When the etch step (*N)2SiF2 + H2O(g) → (*N)SiF2(OH) + *NH (H2O breaking the Si-N back bond; once the site has reacted with 1 HF) on amorphous Si3N4 with 4.3 F and 4.3 NH per nm² (four-coordinate silicon site, initial bond distances 1.58 and 1.58 Å to fluorine, 1.73 and 1.74 Å to nitrogen, 1.16 nm² cell) is calculated with RPBE//r²SCAN+rVV10 (remark: r2SCAN+rVV10 missed its lab check on barriers; its edge-sharing tetrahedra may be unusually reactive; one patch of a glass that a learned potential made; one site of one small amorphous model; the surface is metastable, as it has a lower form), the intrinsic barrier from the adsorbed state is 1.53 eV, the TS energy relative to separated reactants is 1.38 eV and the reverse activation energy is 1.64 eV.
When the reaction cyclo[CCCHCHCHCH]* → CHCHCHCCCH* on Si-terminated hexagonal MoSi2(10-11) is calculated with harmonic transition-state theory on RPBE//rev-vdW-DF2, the 200 °C forward rate constant, log10(k/s⁻¹) is -4.9, the 300 °C forward rate constant, log10(k/s⁻¹) is -1.8, the 400 °C forward rate constant, log10(k/s⁻¹) is 0.3 and the log₁₀ of the backward rate constant kb (s⁻¹) at 300 °C is 4.2.
When wurtzite-type AlN with scandium on 16.7% of the cation sites, segregated to every second (0001) plane (single-domain configuration, supercell of Al40Sc8N48, σij = 0 for all components) is calculated with LDA, the 33 component of the piezoelectric strain tensor d is 10.9 pm/V, the 31 component of the piezoelectric strain tensor d is -4.3 pm/V, the 15 component of the piezoelectric strain tensor d is -3.3 pm/V and the d33,f (clamped film, along c) is 7.01 pm/V.
When diffusion of the Si vacancy along the Σ11 (113)[1-10] symmetric tilt grain boundary in fluorite NiSi2 is calculated with RPBE (remark: not checked against measurements), the activation energy for migration along [1-10] is 0.50 eV, the activation energy for migration along [33-2] is 1.70 eV, the minimum migration barrier over directions, relative to the bulk value is -0.70 eV and the migration barrier in the easiest direction minus the bulk's, plus the segregation energy is -1.20 eV.
When the NH2N/Ir(111) adsorption system is calculated with r²SCAN+rVV10//rev-vdW-DF2 (remark: the same calculation in rev-vdW-DF2 missed its lab check), the formation energy referenced to gas-phase NH3 and H2 is 1.16 eV.
When the aqueous cleavage of the Zr-O bond of Zr(OH)3-OZr(OH)3 (a cluster model of ZrO2) by HF2⁻ (3 further explicit waters, etchant at 1 mol/L, a path on which the metal first binds the new group) is calculated with LC-ωPBE-D3(BJ)/SMD//B3LYP-D4 (remark: this method missed its lab check; includes the metal's uptake of water; the metal may hold too few waters; forms with a further bridge, which can be much lower, were left out), the relative Gibbs energy of IM3 (bond unbroken, new non-aqua ligand on the metal center, separated reactants = 0, 25 °C) is -114.4 kJ mol⁻¹, the G_rel of the 4th TS (2 hydrogen transfers, 25 °C, zero at separated reactants) is -74.8 kJ mol⁻¹, the Gibbs energy of the fourth intermediate relative to the separated reactants (with the bond whole and a new group other than water on the metal, 25 °C) is -78.2 kJ/mol, the relative free energy ΔG of the Zr–O bond-breaking transition state TS5 at 25 °C (separated reactants taken as zero) is -65.9 kJ mol⁻¹ and the ΔGPC relative to isolated reactants (T = 25 °C) is -96.6 kJ mol⁻¹.
We ran RPBE on rescaled r²SCAN geometries on a free-standing 0.94 nm thick (110) film of Ta in Im-3m (4 atomic layers) (remark: this method missed its lab check on elements' work functions) and found that its Φ is 4.67 eV.
We ran rev-vdW-DF2//r²SCAN+rVV10 on the reaction Al* + F* + Hdmae(g) → Al(dmae)* + HF(g) (dmae = 2-dimethylaminoethoxide) at a top Al atom (originally bonded to 3 O and 3 F) on F-terminated α-Al2O3(0001) (15.3 F/nm²) (cell area 1.37 nm²) (remark: not checked against measurements) and found that its energy of reaction for ligand uptake is 0.09 eV.
We ran scalar-relativistic CCSD(T) on an isolated neutral Cd–Ba atom pair (lowest electronic state found, unrestricted calculation) (remark: unlike r2SCAN's) and found that its net unpaired electron count at an internuclear distance of 2.8 Å is 0.00 and its net unpaired electron count at an internuclear distance of 3 Å is 0.00.
We ran r²SCAN+rVV10 on a top Sn atom (originally bonded to 6 F) carrying 3 CH3 (the surface has 3 F fewer) on (001) SnF4 surface (cell area 1.65 nm²) (remark: a state may be metastable) and found that its net Bader charge on the Sn atom is 1.75 e, its Σq_Bader over the ligands is -0.83 e, its outward relaxation of the Sn atom is 2.63 angstrom, its shortest bond distance from the Sn atom to the surface is 2.20 angstrom and its number of remaining Sn–surface bonds is 1.
We ran binary-encounter-Bethe (BEB) theory on Hartree-Fock orbitals with an ωB97M-V threshold on gaseous In(acac) (name: (acetylacetonato)indium) (remark: not checked against measurements) and found that its Maxwellian-averaged ionization rate coefficient at an electron temperature of 2 eV is 6.6e-16 m³/s, its Maxwellian-averaged ionization rate coefficient at an electron temperature of 3 eV is 4.3e-15 m³/s, its Maxwellian-averaged ionization rate coefficient at an electron temperature of 5 eV is 2.4e-14 m³/s and its Maxwellian-averaged ionization rate coefficient at an electron temperature of 10 eV is 1.2e-13 m³/s.
We ran PBEsol on Ce-doped polar orthorhombic ZrO2 (Pca2₁) with Ce on 6.25% of cation sites ((111) layer strained biaxially by -1%, random alloy modelled by a single Zr30Ce2O64 SQS, no domain walls, long axis as 1 and polarization direction as 3, fluorite taken as the nonpolar reference) (remark: not checked against measurements) and found that its C44 is 80 GPa, its C55 is 83 GPa and its C66 is 118 GPa.
We ran rev-vdW-DF2 on r²SCAN+rVV10 geometries on the reaction La-O + H2O → La-OH + H-O of one molecule with one La-O bond in amorphous La2Si2O7 (at one 2.16 Å bond picked for a low transition state, with the attacked La bonded to 6 O, and the leaving O to 3 La at angles of 127° and 138° to the bond) (remark: the same calculation in r2SCAN+rVV10 missed its lab check on reaction energies; a learned potential made the glass; other bonds change too; the search is unsure in glasses with a metal; the attacked bond doesn't fully break) and found that its reaction energy relative to the gas-phase molecule and the pristine glass (negative = exothermic) is -0.89 eV.
We ran rev-vdW-DF2 on an ordered monolayer of the phosphonic acid C12H27O3P (R-PO(OH)2 → RPO3* + H2, R = dodecyl) on bare Cu(100) surface (surface density 3.94 molecules per nm², 1 in each cell) (remark: this kind of calculation missed its lab check) and found that its film thickness from the topmost atom of the uncoated substrate to the topmost atom of the monolayer, ignoring hydrogen is 13.9 angstrom.
We ran ωB97M-V//ωB97X-D3(BJ) on the gas-phase dissociation GeCl(NMe2)⁻ → Ge(NMe2) + Cl⁻ (remark: not checked against measurements) and found that its ΔE_diss(0 K) is 1.17 eV.
We ran r²SCAN+rVV10 on atomic chlorine on the bare germanium (100) surface with p(2×2) tilted dimers (at an adsorbate coverage of 0.78 per square nanometre) (remark: this method missed its lab check) and found that its energy of adsorption, negative when adsorption is favorable is -3.42 eV and its energy of adsorption from half an isolated Cl2 molecule is -2.11 eV.